DFT results

## CoSi₂ (space group Fm3̄m), substrate-free layer, 1.23 nm thick, parallel to the (111) plane, 12 atomic layers, both faces Si-terminated and cut 0.77 Å above the next Co layer, with 8.2 N atoms/nm² adsorbed in an ordered layer on the top face, 300 K, current along [1-21]
DFT-r2SCAN results
remark: not checked against measurements; the adsorbed layer is unstable against desorbing as molecules
ballistic conductance per unit width for a Fermi level shift of -0.2 eV: 11.0 G₀/nm
ballistic conductance per unit width for a Fermi level shift of -0.1 eV: 11.5 G₀/nm
ballistic conductance per unit width for a Fermi level shift of +0.1 eV: 10.4 G₀/nm
ballistic conductance per unit width for a Fermi level shift of +0.2 eV: 9.34 G₀/nm

## one Co atom on free-standing monolayer 1T-SnS2 with one S vacancy in the upper face
rev-vdW-DF2 on r2SCAN+rVV10 geometries results
remark: the same calculation in r2SCAN+rVV10 missed its lab check
binding energy at the global-minimum site with respect to the free atom, positive if bound: 5.23 eV
transition-state energy for penetration relative to the free atom: -2.73 eV
energy at the most stable site relative to an adatom on the pristine sheet: -0.75 eV
transition-state energy for passing through the sheet, relative to an adatom on the pristine sheet: 1.76 eV